- Ti3B4 in Immm, #71, (001) surface: r2SCAN work function 3.67 eV
- AgPdMg2 in Fm-3m, #225: r2SCAN total magnetic moment per atom 0.00 μ_B/atom
- SnTi3NiMgO10 in P-1, #2: HSE06 computed minimum direct band gap 4.14 eV, density 4.50 g/cm³, energy above the lowest-energy combination of other phases 46 meV/atom
- CsAt in Pm-3m, #221, (110) surface: r²SCAN+rVV10 electron affinity (semilocal DFT) 1.57 eV, depth of the valence band maximum below the vacuum level in semilocal DFT 5.14 eV